Calculated properties

Crystal	Space group	Case	Method	Remark	Result
YFeSi	Pnma	-	r²SCAN with spin–orbit coupling	-	magnetocrystalline anisotropy constant 0.056 MJ/m³; magnetic anisotropy energy (MAE) 0.019 meV per magnetic atom
CoCu2Sc4	Cmmm	-	r2SCAN	-	critical temperature for antiferromagnetic order 259 K; magnetic transition temperature from mean-field theory (MFT) 290 K; paramagnetic Curie temperature θ_p 159 K; magnon energy bandwidth 194 meV; maximum magnon velocity v_max 52 km s⁻¹
Cl3IrSr4	P2/c	-	r²SCAN+rVV10	-	N(E_F) 0.12 per eV per atom; γ_bare 2.24 mJ/(mol K²)
FH3KO4P	P2_1/c	hole carriers	r²SCAN with spin–orbit coupling	The holes are so heavy that they may hop rather than move in bands, which the calculation assumes	maximum S²σ/τ at 300 K 7.3 ×10¹⁰ W/(m K² s); maximum S²σ/τ at 600 K 7.4 ×10¹⁰ W/(m K² s)